Simulation summary

Compound  Space group  Functional  Remark  Pt3Au2Ag–Pd3Au2Ag mixing energy (Amm2 endmembers as reference) [meV/atom]
PdPt2Au2Ag  #38  TPSS  doubtful: it includes the strain energy of another functional's geometry  6.889